First-principles data

Within r2SCAN + one-dimensional multiphonon theory with HSE06 coupling, Ti at the Hf position in polar orthorhombic hafnium oxide in Pca2_1, #29 (μ_tot(q = +1) = 1 μB, μ_tot(q = 0) = 0 μB) (remark: the same atoms are lower as another defect; one charge would lose its carrier to a band; from an extrapolated curve; near or past the s-wave limit, so it only shows fast capture; such values missed their lab check badly, and real capture can be far faster) is found to have a direct multiphonon capture cross-section at 300 K (hole capture at charge 0) of 3.4e-19 cm².